First-principles data

Within HSE, B7NP6 [I-4m2] (-3.6% uniaxial strain along [001], other dimensions held) is found to have a mean nearest-neighbour (NN) spacing of 1.874 angstrom, a shortest P–X distance (X in the first shell) of 1.904 angstrom and a largest P–ligand distance in the first coordination shell of 1.913 angstrom.